Computed values

K3RbH4 (Pm-3m) by PBE -> CBM effective mass 0.48 m0
TiMo2Si6 (C222), (001) slab, 12.9 Å slab by PBE -> workfunction 4.2 eV